{"compound": "MnNi₃H", "space_group": "P6₃/mmc", "method": "r²SCAN", "magnetic moment [μ_B/atom]": 1.06}